Calculated properties

Task: estimate the LC-ωPBE-D3(BJ)/SMD//B3LYP-D4 result for the NH3-mediated oxidation of the Ge-H linkage of cluster Ge(SiH3)3-H (SiGe model) by H2O2 in H2O (3 more explicit waters, c(etchant) = 1 mol/L, etchant preassembled, oxidation in one step) (remark: this method missed its lab check; the change with temperature is unreliable; B3LYP-D4 and ωB97M-V disagree, so the saddle may be misplaced; ωB97M-V's barriers for Ge and SiGe are far above those from measured etch rates).
Answer: log10(k_Eyring/s⁻¹) per bond at 80 °C with 1 mol/L pre-associated etchant -14.0

Q: What does r2SCAN-D4/SMD//B3LYP-D4 give for Si–N bond cleavage in SiF3-N(SiH3)2 (silicon nitride cluster model) via acid hydrolysis with aqueous H3O⁺ (4 extra explicit H2O, [etchant] = 1 M, associative pathway) (remark: this method missed its lab check; the change with temperature is unreliable; probably too high, as the hydronium must stay beside the bond; ωB97M-V's Si-N barriers are far below those from measured etch rates)?
A: The log10 of the reaction rate per bond in 1/s from the Eyring equation at 80 °C with 1 M etchant is 4.7 and the log10 of the reaction rate per bond in 1/s from the Eyring equation at 160 °C with 1 M etchant is 4.4.

Q: What does ωB97M-V/C-PCM//B3LYP-D4 give for the aqueous cleavage of the Zr-O bond of Zr(OH)F2-OZr(OH)3 (a cluster model of ZrO2) by HF with H3O⁺ (3 further explicit waters, etchant at 1 mol/L, its parts already together, a path on which the metal first binds the new group) (remark: this method missed its lab check; the change with temperature is unreliable; the metal has fewer neighbors than in many solids, so may react far more easily than its film; the metal may hold too few waters; ωB97M-V's barriers on metals are below measured ones; forms with a further bridge, which can be much lower, were left out)?
A: The log10(k_Eyring/s⁻¹) per bond at 80 °C with 1 mol/L pre-associated etchant is 5.6.

Q: What does PBE0-D3(BJ)/SMD//B3LYP-D4 give for the aqueous cleavage of the Cd-Te bond of Cd(OH)(H2O)2-TeH (a cluster model of CdTe) by acid hydrolysis with H3O⁺ (3 further explicit waters, etchant at 1 mol/L, hydrolysis) (remark: this method missed its lab check; the change with temperature is unreliable; the metal has fewer neighbors than in many solids, so may react far more easily than its film; the metal may hold too few waters; ωB97M-V's barriers on metals are below measured ones)?
A: The log10 of the reaction rate per bond in 1/s from the Eyring equation at 80 °C with 1 M etchant is 3.6 and the log10 of the reaction rate per bond in 1/s from the Eyring equation at 160 °C with 1 M etchant is 5.8.

Q: What does PBE0-D3(BJ)/SMD//B3LYP-D4 give for the aqueous GeH2F-SiH3 + HF2⁻ reaction (Ge–Si cleavage, SiGe cluster model) (3 extra explicit H2O, [etchant] = 1 M, associative pathway) (remark: this method missed its lab check; the change with temperature is unreliable; rough, as its top isn't a saddle; ωB97M-V's barriers for Ge and SiGe are far above those from measured etch rates)?
A: The log10 of the reaction rate per bond in 1/s from the Eyring equation at 80 °C with 1 M etchant is -11.1.

Q: What does r2SCAN-D4/SMD//B3LYP-D4 give for neutral Si–O bond hydrolysis in SiF3–OSi(OH)3 (SiO2 cluster model) in water (6 additional explicit water molecules, pure water, associative mechanism) (remark: this method missed its lab check; the change with temperature is unreliable)?
A: The log10 k (Eyring, per bond, k in s⁻¹, 80 °C, pure water) is 8.3 and the log10 k (Eyring, per bond, k in s⁻¹, 160 °C, pure water) is 8.5.

Q: What does DLPNO-CCSD(T)/CBS//B3LYP-D4 plus ωB97M-V/SMD solvation give for the Si(NH2)3-NH2 + H2O reaction in aqueous solution (Si–N cleavage, silicon nitride cluster model) (2 additional explicit water molecules, pure water, associative mechanism) (remark: this method missed its lab check; the change with temperature is unreliable; ωB97M-V's Si-N barriers are far below those from measured etch rates)?
A: The log10 k (Eyring, per bond, k in s⁻¹, 80 °C, pure water) is -1.7 and the log10 k (Eyring, per bond, k in s⁻¹, 160 °C, pure water) is -0.5.

Task: estimate the LC-ωPBE-D3(BJ)/SMD//B3LYP-D4 result for the aqueous SiF3-OSi(OH)3 + OH⁻ reaction (Si–O cleavage, SiO2 cluster model) (6 extra explicit H2O, [etchant] = 1 M, associative pathway) (remark: this method missed its lab check; the change with temperature is unreliable).
Answer: log10 of the reaction rate per bond in 1/s from the Eyring equation at 80 °C with 1 M etchant 4.9